First-principles data

Li2Mg3As2Se [P4/mmm, No. 123]
functional: DFT-PBEsol
DOS within ~0.4 eV of E_F: 0.197 states/eV per atom